Calculated properties

A surface Al atom (bonded to 5 O; 0.7 Å below the adsorbate-free surface's top heavy atom) beside reacted SiCl2 (split into Si (on O) and 2 × Cl (on Al)) on clean (0001) face of Al₂O₃ in the alpha phase (0.73 nm⁻² coverage) was studied in PBEsol ΔSCF on r²SCAN+rVV10 geometries (remark: its lab check passed, but had no case like this; other products may be lower), where its ΔBE(Al 2p3/2) vs. the substrate peak equals 0.09 eV. An Al atom (in C2H6Al; bonded to 2 C, and to 2 As of the surface) of the adsorbed product of the step AlMe3 → AlMe2* + Me* on clean GaAs(110) slab (0.74 nm⁻² coverage) was studied in r²SCAN ΔSCF on r²SCAN+rVV10 geometries (remark: not checked against measurements; the product may have lower forms), where its Al 2p3/2 XPS binding energy relative to that of Al with 3 C neighbours in trimethylaluminium vapour equals -1.33 eV, its initial-state Al 2p3/2 binding energy shift vs. Al bonded to 3 C in gas-phase AlMe3 equals 1.22 eV and its final-state part of the Al 2p3/2 CLS vs. Al bonded to 3 C in gas-phase trimethylaluminum equals -2.55 eV. Within PBEsol ΔSCF on r²SCAN+rVV10 geometries, an Al atom (bonded to 2 C, and to F of the surface) of intact adsorbed AlMe3 on fluorinated monoclinic HfO2(-111), with 18.3 F per nm² (coverage 0.76 per nm²) (remark: not checked against measurements; the surface is metastable, as it has a lower form; partly dissociated, with a bond stretched by over 18%; at best metastable, as a reacted form is lower; a bond of the surface opens) is found to have an Al 2p3/2 XPS binding energy relative to that of Al with 3 C neighbours in trimethylaluminium vapour of 0.92 eV. Within r²SCAN ΔSCF on r²SCAN+rVV10 geometries, a surface Al atom (bonded to 3 N, and to 2 F of the adsorbate; 1.6 Å below the adsorbate-free surface's top heavy atom) beside reacted WF6 (turned into F6OW (with O from the slab, on Al)) on AlN(10-10) with one OH on each surface Al atom and one H on each surface N atom (1.08 nm⁻² coverage) (remark: its lab check passed, but had no case like this; the surface is metastable, as it has a lower form; other products may be lower) is found to have a ΔBE(Al 2p3/2) vs. the substrate peak of 0.97 eV, an initial-state part of BE(Al 2p3/2) − BE(substrate Al 2p3/2) of 0.59 eV and a final-state term of ΔEB(Al 2p3/2) relative to the substrate peak of 0.38 eV. An Al atom (bonded to O and 2 C, and to N of the surface) of intact adsorbed AlMe2(OiPr) on bare β-Si3N4(0001) (coverage 0.67 per nm²) was studied in PBEsol ΔSCF on r²SCAN+rVV10 geometries (remark: not checked against measurements; the surface is metastable, as it has a lower form; at best metastable, as a reacted form is lower), where its Al 2p3/2 binding energy shift vs. gaseous dimethylaluminum isopropoxide (reference Al bonded to O and 2 C) equals 1.31 eV. An Al atom (bonded to 2 C, and to Si of the surface) of intact adsorbed AlHMe2 on bare NiSi(010), in the setting Pnma, whose b is the shortest axis (coverage 0.89 per nm²) was studied in r²SCAN ΔSCF on r²SCAN+rVV10 geometries (remark: not checked against measurements; the thin slab distorts; the surface is metastable, as it has a lower form; partly dissociated, with a bond stretched by over 18%; at best metastable, as a reacted form is lower), where its core-level Al 2p3/2 binding-energy shift (relative to Al bonded to H and 2 C in gaseous AlHMe2, after adding the adsorbate-free surface's work function) equals -2.53 eV, its initial-state part of the Al 2p3/2 shift (relative to Al bonded to H and 2 C in gaseous AlHMe2, after adding the adsorbate-free surface's work function) equals 0.50 eV and its final-state (screening) part of the Al 2p3/2 shift (relative to Al bonded to H and 2 C in gaseous AlHMe2, after adding the adsorbate-free surface's work function) equals -3.03 eV. Within PBEsol ΔSCF on r²SCAN+rVV10 geometries, an Al atom (bonded to 3 Cl, and to 3 W of the surface) of intact adsorbed AlCl3 on clean W(110) surface (0.88 nm⁻² coverage) (remark: not checked against measurements; at best metastable, as a reacted form is lower) is found to have a shift in Al 2p3/2 core ionisation energy (binding energy plus adsorbate-free surface work function) relative to aluminum attached to 3 Cl in AlCl₃ gas of -3.79 eV. An Al atom (in C2H6Al; bonded to 2 C, and to 2 O of the surface) of the adsorbed product of the step AlMe3 → AlMe2* + Me* on ZnO(10-10) (wurtzite, clean surface) (0.75 nm⁻² coverage) was studied in r²SCAN ΔSCF on r²SCAN+rVV10 geometries (remark: not checked against measurements; the product may have lower forms), where its Al 2p3/2 XPS binding energy relative to that of Al with 3 C neighbours in trimethylaluminium vapour equals -0.74 eV, its initial-state Al 2p3/2 binding energy shift vs. Al bonded to 3 C in gas-phase AlMe3 equals 0.75 eV and its final-state part of the Al 2p3/2 CLS vs. Al bonded to 3 C in gas-phase trimethylaluminum equals -1.49 eV. Within HSE06 ΔSCF on r²SCAN+rVV10 geometries, an Al atom (in C2H6Al; bonded to 2 C, and to Ge of the surface) of the adsorbed product of the step Ge-H* + AlMe3 → Ge-AlMe2* + CH4 on H/Ge(100)-(2×1) (1 ML, one H per dimer atom) (0.78 nm⁻² coverage) (remark: not checked against measurements; the product may have lower forms) is found to have an Al 2p3/2 XPS binding energy relative to that of Al with 3 C neighbours in trimethylaluminium vapour of -1.29 eV. An Al atom (bonded to 2 C and Cl) of gaseous chlorodimethylaluminium (AlMe2Cl) (isolated molecule) was studied in all-electron r²SCAN ΔSCF on r²SCAN+rVV10 geometries (remark: its lab check passed, but lacked some of these elements), where its aluminum 2p3/2 core-electron binding energy shift (ΔCEBE) from Al bonded to 3 Cl in gaseous AlCl₃ equals -2.12 eV. An Al atom (bonded to 3 I, and to O of the surface) of intact adsorbed AlI3 on α-cristobalite SiO2(101) with 4.9 single silanols per nm² (coverage 0.61 per nm²) was studied in r²SCAN ΔSCF on r²SCAN+rVV10 geometries (remark: not checked against measurements), where its aluminum 2p3/2 core-electron binding energy shift (ΔCEBE) from Al bonded to 3 I in gaseous AlI₃ equals -0.79 eV, its ΔBE_initial(Al 2p3/2) vs. Al bonded to 3 I in AlI₃(g) equals -0.33 eV and its final-state effect on the Al 2p3/2 core-electron binding energy shift from Al bonded to 3 I in gaseous AlI₃ equals -0.46 eV. Within r²SCAN ΔSCF on r²SCAN+rVV10 geometries, an Al atom (bonded to C and 2 Cl, and to Co of the surface) of intact adsorbed AlMeCl2 on pristine CoSi₂(111) terminated by a complete Si–Co–Si triple layer (0.91 nm⁻² coverage) (remark: not checked against measurements; at best metastable, as a reacted form is lower) is found to have a core-level Al 2p3/2 binding-energy shift (relative to Al bonded to C and 2 Cl in gaseous AlMeCl2, after adding the adsorbate-free surface's work function) of -2.77 eV, an initial-state part of the Al 2p3/2 shift (relative to Al bonded to C and 2 Cl in gaseous AlMeCl2, after adding the adsorbate-free surface's work function) of -0.03 eV and a final-state (screening) part of the Al 2p3/2 shift (relative to Al bonded to C and 2 Cl in gaseous AlMeCl2, after adding the adsorbate-free surface's work function) of -2.74 eV.